Simulation summary

r2SCAN molecular dynamics gives the recoil ejection of Br from the surface of clean Si(100)-p(2×2) buckled-dimer surface after addition of 6.8 HBr per nm² (topmost Br, bonded to 1 surface Si atom, initial velocity along the outward normal, 1.18 nm² supercell, T = 0 K) (remark: not checked against measurements; may be off, as the trajectory didn't conserve energy well) an estimated kinetic energy of outward center-of-mass motion of escaped Br2(SiH) for a recoil of 4.076 eV of 0.07 eV.

RPBE at r2SCAN's lattice gives N on O's site next to N on O's site in bixbyite In2O3 (Ia-3) (charge +1, C2 symmetry) a length of the defect's N-N bond of 1.413 Å.

RPBE//rev-vdW-DF2 predicts that Al(N(CH3)2)2Br on Al-terminated D0_23 ZrAl3(110) (remark: the same calculation in rev-vdW-DF2 missed its lab check on binding energies) has a Gibbs free energy change on adsorption (harmonic) at 200 °C and 10 Pa of 0.09 eV, a Gibbs free energy change on adsorption (harmonic) at 300 °C and 10 Pa of 0.41 eV and a Gibbs free energy change on adsorption (harmonic) at 400 °C and 10 Pa of 0.73 eV.

r2SCAN+rVV10 gives the reaction Si-N + HBr → Si-Br + H-N of one molecule with one Si-N bond in glassy Si4O5N2 (cleavage of one typical 1.73 Å bond between the attacked Si (bonded to 2 O, 2 N) and N (bonded to 3 Si, at 123° and 125° to the cleaved bond)) (remark: barely checked against measurements; a learned potential made the glass; probably about 0.2 eV too low, to judge by coupled cluster on molecules; the attacked bond doesn't fully break) a TS energy (relative to the isolated molecule and bare glass) of 1.44 eV and a barrier height from the molecule's lowest-energy configuration adjacent to the bond of 0.58 eV.

BEEF-vdW on rev-vdW-DF2 geometries gives an ordered monolayer of the alcohol C10H5F17O (R-OH → RO* + H*, R = 1H,1H,2H,2H-perfluorodecyl, H* on a surface anion) on clean monoclinic HfO2(001) (1.9 × 10¹⁴ molecules/cm², 1 per cell) (remark: not checked against measurements; the surface may rebuild to a lower form; the reference surface relaxed to a lower form) an energy change per molecule on reaction of the gas with the uncoated surface (negative if energy is released) of -2.84 eV.

r2SCAN on r2SCAN+rVV10 geometries gives a surface Ru atom (bonded to 9 Ru, and to O of the adsorbate; 1.2 Å below the adsorbate-free surface's top heavy atom) beside intact adsorbed SiMe3(OH) on Ru(0001) surface with a 1/4 ML p(2×2) oxygen adlayer in hcp hollow sites (adsorbed at an areal density of 0.99/nm²) a Bader atomic charge q(Ru) in the electronic ground state of 0.15 e and a final-state Bader charge of Ru, including the core-hole charge of -0.14 e.

hybrid DFT (HSE06) predicts that Cl on O's site next to N on O's site in alpha-Al2O3 (R-3c) (charge +1, spin 1/2, about C1 symmetry, nucleus: O with 4 Al at 1.86 to 1.98 Å, 2.71 Å from the atom with the most spin) has an oxygen-17 hyperfine interaction tensor eigenvalue closest to zero of -0.39 MHz, an oxygen-17 hyperfine interaction tensor eigenvalue with the middle absolute value of -0.41 MHz, a ¹⁷O principal hyperfine coupling constant (largest in magnitude) of -8.81 MHz and a core-polarization contribution to the ¹⁷O isotropic hyperfine coupling constant of 1.98 MHz.

G0W0@ωB97X-D3(BJ)//ωB97X-D3(BJ) predicts that gaseous TiCl2(NH2)2 (name: diamidodichlorotitanium) (remark: not checked against measurements) has a vertical ionization energy from occupied level 7 (counted from the HOMO, degenerate levels as one) of 12.5 eV, a vertical ionization energy from occupied level 8 (counted from the HOMO, degenerate levels as one) of 12.8 eV, a vertical ionization energy from occupied level 9 (counted from the HOMO, degenerate levels as one) of 13.9 eV, a vertical ionization energy from occupied level 10 (counted from the HOMO, degenerate levels as one) of 17.0 eV, a vertical ionization energy from occupied level 11 (counted from the HOMO, degenerate levels as one) of 24.0 eV and a vertical ionization energy from occupied level 12 (counted from the HOMO, degenerate levels as one) of 26.5 eV.